Calculated properties

| Compound | Space group | Method | Remark | Result |
|---|---|---|---|---|
| Fm-3m Na2Se(111) on P63/mmc MoSe2(0001) | - | r2SCAN+rVV10 with HSE06 band edges | - | hole barrier from Na2Se into MoSe2 0.0538 eV; electron barrier from MoSe2 into Na2Se 1.60 eV |
| t-ZrO2(001)/rhombohedral BaTiF6(10-10) | - | r2SCAN+rVV10 | - | work of separation W_sep 1.17 J m-2; shortest interatomic distance across the interface 1.92 Å; potential step due to the interface dipole 0.253 eV |
| tetragonal Nb5Te4(110)/orthorhombic GeSe(100) | - | r2SCAN+rVV10 | - | shortest interatomic distance across the interface 2.94 Å; potential step due to the interface dipole -0.163 eV |
| cubic InSb(110)/hexagonal BaAgSb(10-12) | - | r2SCAN+rVV10 | - | work of separation W_sep 0.888 J m-2; shortest interatomic distance across the interface 2.87 Å; potential step due to the interface dipole 1.11 eV |
| trigonal BaMg2P2(0001)/cubic SrTiO3(110) | - | r2SCAN+rVV10 | - | work of separation W_sep 0.913 J m-2; shortest interatomic distance across the interface 1.96 Å; potential step due to the interface dipole 0.287 eV |
| tetragonal CoGa3(100)/cubic InP(110) contact | - | r2SCAN+rVV10 with HSE06 band edges | this method failed a lab check: a barrier's change between two metals on one substrate | electron barrier height 0.478 eV; hole barrier height 0.904 eV |
| cubic NdSe(100)/m-LaVO4(010) | - | r2SCAN+rVV10 | - | shortest interatomic distance across the interface 2.23 Å; potential step due to the interface dipole -1.10 eV |
| pyrite CuS2(110)/hexagonal BaAgP(11-20) | - | r2SCAN+rVV10 | this method failed a lab check: work of separation | work of separation W_sep 1.36 J m-2 |
| R-3m PdCoO2(01-15) on P4mm BaTiO3(100), fit 2 | - | r2SCAN+rVV10 | - | shortest interatomic distance across the interface 1.89 Å; potential step due to the interface dipole 0.394 eV |
| 3C-Ag(100)/rhombohedral LaCuO2(01-12) | - | r2SCAN+rVV10 | - | shortest interatomic distance across the interface 2.32 Å; potential step due to the interface dipole 1.36 eV |
| cubic ScPt3(110)/body-centered cubic W(110) | - | r2SCAN+rVV10 | - | work of separation W_sep 5.26 J m-2; shortest interatomic distance across the interface 2.55 Å; contact potential difference Φ(ScPt3) − Φ(W) -0.0185 eV |
| cubic TiIr3(110)/monoclinic SrBi2O4(100) | - | r2SCAN+rVV10 | - | shortest interatomic distance across the interface 1.99 Å; potential step due to the interface dipole 2.26 eV |
| monoclinic ScNbO4(110) covered by tetragonal Ba4As2O(001) | - | r2SCAN+rVV10 with HSE06 band edges | - | hole barrier from Ba4As2O into ScNbO4 4.51 eV; electron barrier from ScNbO4 into Ba4As2O 0.508 eV |
| tetragonal Zr9S2(101)/trigonal CaMg2As2(0001) | - | r2SCAN+rVV10 | this method failed a lab check: work of separation | work of separation W_sep 1.84 J m-2 |
| Fm-3m SrTe(100) on P41212 TeO2(101) | - | r2SCAN+rVV10 with HSE06 band edges | - | hole barrier from SrTe into TeO2 2.50 eV; electron barrier from TeO2 into SrTe 0.573 eV |
| full-Heusler Co2FeAl(111)/rhombohedral Al2O3(0001) | - | r2SCAN+rVV10 | this method failed a lab check: work of separation | work of separation W_sep 1.77 J m-2 |
| InSe(0001) [P-6m2] covered by orthorhombic Sr2Si(100) | - | r2SCAN+rVV10 with HSE06 band edges | - | hole barrier from Sr2Si into InSe 1.19 eV; electron barrier from InSe into Sr2Si 0.885 eV |
| hexagonal SrIn2P2(0001) covered by trigonal CaCd2P2(0001) | - | r2SCAN+rVV10 with HSE06 band edges | - | hole barrier from CaCd2P2 into SrIn2P2 -0.281 eV; electron barrier from SrIn2P2 into CaCd2P2 0.335 eV |
| cubic Laves phase PrMg2(100)/hexagonal CdS(10-10) | - | r2SCAN+rVV10 | this method failed a lab check: work of separation | work of separation W_sep 1.66 J m-2 |
| La3ThAs4 | Cmmm | DFT (r2SCAN) | - | magnetic moment 0.0 Bohr magnetons per atom |
| monoclinic AlNbO4 | C2/m | hybrid DFT (HSE06) | - | computed Eg (direct) 5.37 eV |
| tetragonal MgF2(110)/tetragonal SnO2(101), coincidence cell 4 | - | r2SCAN+rVV10 | - | work of separation W_sep 1.46 J m-2; shortest interatomic distance across the interface 1.96 Å; potential step due to the interface dipole -0.152 eV |
| MoSeS/ZrSe2 bilayer | - | r2SCAN+rVV10 | - | areal binding energy 15.6 meV/Å^2; interlayer distance d 3.36 Å; interface dipole barrier -0.0176 eV |
| cubic GaAs(110) covered by zircon-type HfSiO4(101) | - | r2SCAN+rVV10 with HSE06 band edges | - | hole barrier from HfSiO4 into GaAs -2.61 eV; electron barrier from GaAs into HfSiO4 3.37 eV |